Relaxed structures from a DFT study of one impact of a neutral 50 eV Ar atom on amorphous SiO2 with 2.1 OSiMe3 and 2.1 OH per nm²; incident along the normal, aimed at a point 0.1 Å from the highest Si atom, on a line that passes 1.55 Å from H 1.8 Å above the top and 1.67 Å from H 1.9 Å above the top

They can include metastable forms, forms that only their symmetry keeps from distorting, and reference structures, such as a clean host or a free molecule. Many lattices were held, and may come from another functional. Learned potentials proposed many of the starting structures, and made any amorphous part.

A slab after an impact (9 C, 36 H, 60 O and 32 Si atoms), relaxed in r2SCAN with the first 19 atoms held:
137
Lattice="-0.1842 12.0409 0 -12.0482 0 0 0 0 27.5" pbc="T T F"
H -5.553 8.504 2
H -10.652 2.37 2.221
H -6.157 4.253 2.189
H -0.609 11.547 2.235
O -11.779 11.59 2.618
O -11.277 2.226 2.933
O -3.887 3.645 3.092
H -1.415 4.226 3.212
Si -5.443 3.958 3.436
Si -5.477 8.685 3.449
Si -11.277 0.764 3.654
O -4.856 10.182 3.744
H -9.108 4.14 3.884
Si -2.604 3.98 4.027
O -6.107 2.668 4.147
O -4.499 7.546 4.092
O -6.972 8.57 4.086
O -9.812 0.405 4.21
O -5.56 5.182 4.481
O -3.007 0.115 4.391
O -0.416 0.811 4.739
O -8.111 10.803 4.793
O -2.337 2.654 4.91
O -2.989 5.366 4.854
Si -4.105 10.932 4.945
Si -4.401 6.184 5.014
Si -1.943 1.103 5.15
Si -8.71 0.063 5.347
Si -9.185 4.298 5.343
Si -7.83 9.287 5.251
O -9.177 8.412 5.493
O -3.158 9.811 5.641
O -7.648 1.252 5.691
Si -6.761 2.618 5.66
O -9.603 5.815 5.728
O -7.72 3.899 5.919
O -10.252 3.277 6.013
O -5.203 11.432 6.062
Si -9.403 7.186 6.544
O -4.726 6.402 6.59
O -6.981 9.265 6.647
O -2.053 0.824 6.737
O -9.63 11.666 6.72
O -5.652 2.767 6.857
O -0.432 2.764 7.113
Si -2.855 9.567 7.201
Si -10.923 2.991 7.457
O -8.077 7.04 7.486
O -10.67 7.606 7.459
O -1.366 10.045 7.484
O -3.085 3.024 7.679
O -3.117 8.055 7.669
Si -5.047 11.448 7.68
Si -1.744 2.086 7.756
Si -4.565 2.459 8.023
Si -4.406 7.131 7.998
Si -7.232 8.35 7.974
O -4.415 0.865 8.123
O -3.859 10.446 8.11
Si -9.971 0.131 8.161
O -10.143 1.74 8.156
O -10.844 4.244 8.475
O -5.762 7.897 8.499
O -11.588 11.528 8.472
O -6.255 11.063 8.691
Si -11.308 7.601 8.942
Si -0.624 10.428 8.862
O -0.286 6.368 9.054
O -8.184 9.099 9.053
O -1.369 1.415 9.162
O -3.936 6.207 9.245
O -12.013 9.019 9.294
O -9.141 11.632 9.301
O -1.253 3.989 9.425
Si -11.938 4.853 9.54
O -4.893 2.846 9.579
H -2.014 4.265 9.992
O -1.606 11.041 10.038
O -10.21 7.393 10.137
Si -8.696 10.271 10.073
H -4.058 10.229 10.249
Si -6.072 11.168 10.339
Si -1.732 0.582 10.477
O -5.832 0.678 10.78
O -3.266 0.988 10.83
Si -4.676 1.81 10.844
Si -3.518 6.377 10.807
O -4.823 10.272 10.846
O -9.912 9.79 11.032
O -7.428 10.612 11.019
O -2.285 7.412 11.075
C -11.199 4.724 11.226
O -3.023 4.867 11.216
H -10.139 4.994 11.21
H -11.281 3.678 11.546
Si -10.39 8.288 11.5
H -5.621 6.485 11.562
H -7.964 2.717 11.669
O -0.821 0.97 11.751
O -4.749 6.856 11.756
H -7.411 4.387 11.862
H -11.705 5.351 11.968
O -11.968 8.246 11.964
O -4.865 2.614 12.228
Si -1.55 8.41 12.189
C -7.61 3.452 12.403
H -1.907 3.637 12.403
C -2.476 4.566 12.498
H -8.278 7.778 12.63
H -1.8 5.363 12.84
C -9.341 7.694 12.884
H -8.432 3.645 13.105
H -3.278 4.428 13.227
H -9.559 6.654 13.15
H -11.676 10.629 13.206
Si -6.108 2.833 13.317
Si -0.733 0.704 13.397
H -10.597 12.018 13.405
H -6.86 0.469 13.482
H -2.81 11.118 13.515
H -11.73 2.955 13.727
C -11.552 11.583 13.728
H -3.166 0.744 13.795
H -9.515 8.317 13.771
C -2.359 0.026 13.995
H -5.3 5.066 14.094
C -6.486 1.229 14.18
C -0.382 2.315 14.278
H -1.292 2.894 14.474
C -5.549 4.104 14.56
H -5.602 0.817 14.684
H -11.48 11.373 14.803
H -7.256 1.389 14.946
H -4.677 3.766 15.133
H -2.511 11.891 15.079
H -11.972 2.095 15.252
H -6.357 4.29 15.28
